[PBEsol] a single Ta adatom at a close-packed step of V(110) (remark: the adatom is metastable, as it's lower once it enters or rearranges the surface): d(V)_min at the bottom of the step = 2.45 Å, QTAIM charge at the foot of the step = -0.34 e, Hirshfeld local magnetic moment magnitude at the bottom of the step = 0.00 μ_B